Simulation summary

PBE+D4 gives neutral antisite Cs on the Au sublattice in orthorhombic AuCsSe in Cmcm (24-atom supercell, referenced to the pure elements) (remark: doubtful: it includes the strain energy of another functional's geometry) a formation energy of -0.55 eV.
LDA predicts that a neutral O vacancy (next to 2 Sb and 1 Zn) in schafarzikite-type zinc antimonite (28-atom supercell, referenced to the pure elements) (remark: doubtful: it includes the strain energy of another functional's geometry) has a formation energy of 3.62 eV.
r2SCAN+rVV10 gives a neutral S vacancy (next to 1 Cd and 3 Hg) in rhombohedral CdHgS2 in R3m (28-atom supercell, referenced to the pure elements) a formation energy of 1.82 eV.
PBE predicts that a neutral Zr-on-Ti antisite in ZrTiO4 in Pnc2 (24-atom cell, from the pure elements) (remark: doubtful) has a formation energy of -0.95 eV.
r2SCAN+rVV10 predicts that neutral Li at an interstitial site in beta-silicon nitride (42-atom cell, N-rich growth conditions) has a formation energy of 2.52 eV.
r2SCAN+SOC gives a neutral Pt vacancy in trigonal Pd2Pt in P-3m1 (24-atom cell, Pd-rich growth conditions) (remark: doubtful: it includes the strain energy of another functional's geometry) a formation energy of 1.02 eV.
PBEsol gives a neutral Se-on-Hg antisite in cinnabar-type HgSe in P3121 (24-atom cell, Se-rich) a formation energy of 0.82 eV.
PBEsol predicts that neutral antisite Nb on the Y sublattice in rhombohedral C2NbY in R-3m (28-atom supercell, referenced to the pure elements) (remark: doubtful: it includes the strain energy of another functional's geometry) has a formation energy of 0.14 eV.
PBEsol predicts that a neutral Hf vacancy in FeB-type hafnium monosilicide (32-atom cell, Hf-rich growth conditions) has a formation energy of 3.76 eV.
LDA gives a neutral Ga vacancy in rhombohedral GaN5Sc4 in R-3m (40-atom supercell, referenced to the pure elements) (remark: doubtful: it includes the strain energy of another functional's geometry) a formation energy of 6.15 eV.
PBE gives a neutral O vacancy (site 2 of 3) in SnGe3O8 in Cmmm (24-atom cell, from the pure elements) a formation energy of 4.08 eV.
LDA gives a neutral Sb vacancy (site 2 of 2) in monoclinic Bi2S3Sb2Te3 in Cm (30-atom supercell, referenced to the pure elements) (remark: doubtful: it includes the strain energy of another functional's geometry) a formation energy of 2.47 eV.